First-principles data

crystal, space group, system, method, remark, copper interstitial migration energy along the most favorable pathway (HSE06) [eV]
WYO4, "Cmmm, No. 65", -, "a search for hops corrected in HSE06 (with a learned potential, which alone relaxed some or all structures)", here with no correction for the supercell's size, 0.264
pseudobrookite TiFe2O5, -, -, "HSE06 (on a learned potential's structures, which DFT didn't relax again where its forces were small, with any size correction from that potential's own relaxations, and in HSE06's lattice)", -, 0.581
FeMnSiO4, "Pnma, No. 62", "ion: Cu, by: interstitial, directions: 1", "a search for hops corrected in HSE06 (with a learned potential, which alone relaxed some or all structures)", -, 1.181
InAsO3, Pnma, "ion: Cu, by: interstitial, directions: 1", "HSE06 (on a learned potential's structures, which DFT didn't relax again where its forces were small, with any size correction from that potential's own relaxations, and in HSE06's lattice)", -, 0.747
SrSi2O5, "Cmce, No. 64", "ion: Cu, by: interstitial, directions: 1", "a search for hops corrected in HSE06 (with a learned potential, which alone relaxed some or all structures)", -, 0.082
MoV3O6, "R-3, No. 148", "ion: Cu, by: interstitial, directions: 1", "a search for hops corrected in HSE06 (with a learned potential, which alone relaxed some or all structures)", -, 0.888
K3ScV2O8, P-3m1, -, "a search for hops corrected in HSE06 (with a learned potential, which alone relaxed some or all structures)", -, 0.577
LiNbO3-type ScFeO3, -, -, "HSE06 (on a learned potential's structures, which DFT didn't relax again where its forces were small, with any size correction from that potential's own relaxations, and in HSE06's lattice)", -, 1.371
MgMnTi2O6, R3, "ion: Cu, by: interstitial, directions: 1", "a search for hops corrected in HSE06 (with a learned potential, which alone relaxed some or all structures)", -, 0.51
Li4Mn(BO3)2, Pnnm, -, "HSE06 (on a learned potential's structures, which DFT didn't relax again where its forces were small, with any size correction from that potential's own relaxations, and in HSE06's lattice)", -, 0.293
VLa3O6, "Cmc2_1, No. 36", -, "HSE06 (on a learned potential's structures, which DFT didn't relax again where its forces were small, with any size correction from that potential's own relaxations, and in HSE06's lattice)", -, 0.391
FeYBa2O5, "P2_1/c, No. 14", "ion: Cu, by: interstitial, directions: 1", "a search for hops corrected in HSE06 (with a learned potential, which alone relaxed some or all structures)", -, 0.94
Al2Co3Si3O12 garnet, -, "ion: Cu, by: interstitial, directions: 1", "a search for hops corrected in HSE06 (with a learned potential, which alone relaxed some or all structures)", -, 1.22
AlGaN2, "Pna2_1, No. 33", "ion: Cu, by: interstitial, directions: 1", "HSE06 (on a learned potential's structures, which DFT didn't relax again where its forces were small, with any size correction from that potential's own relaxations, and in HSE06's lattice)", -, 0.656
CaY2O4, Fd-3m, -, "HSE06 (on a learned potential's structures, which DFT didn't relax again where its forces were small, with any size correction from that potential's own relaxations, and in HSE06's lattice)", -, 0.572
Nb3TaLi4O12, "R3, No. 146", -, "HSE06 (on a learned potential's structures, which DFT didn't relax again where its forces were small, with any size correction from that potential's own relaxations, and in HSE06's lattice)", -, 1.227
V2CaO6, "C2/m, No. 12", -, "a search for hops corrected in HSE06 (with a learned potential, which alone relaxed some or all structures)", here with no correction for the supercell's size, 0.335
scheelite-type MoCaO4, -, -, "HSE06 (on a learned potential's structures, which DFT didn't relax again where its forces were small, with any size correction from that potential's own relaxations, and in HSE06's lattice)", -, 1.046
In2O5P, "P-1, No. 2", -, "a search for hops corrected in HSE06 (with a learned potential, which alone relaxed some or all structures)", here with no correction for the supercell's size, 0.765
Ti2CoO5, "Cmcm, No. 63", -, "HSE06 (on a learned potential's structures, which DFT didn't relax again where its forces were small, with any size correction from that potential's own relaxations, and in HSE06's lattice)", -, 1.033
In2Si2O7, "C2/m, No. 12", -, "a search for hops corrected in HSE06 (with a learned potential, which alone relaxed some or all structures)", -, 0.723
tetragonal WNiSr2O6, -, -, "a search for hops corrected in HSE06 (with a learned potential, which alone relaxed some or all structures)", -, 0.622
alpha-Ga4GeO8, "C2/m, No. 12", -, "a search for hops corrected in HSE06 (with a learned potential, which alone relaxed some or all structures)", -, 0.11
thortveitite-type Lu2Si2O7, -, -, "a search for hops corrected in HSE06 (with a learned potential, which alone relaxed some or all structures)", here with no correction for the supercell's size, 0.454